First-principles data

## NaGaSTe (Cc)
PBEsol+D3(BJ) results
V/N: 26 Å3/atom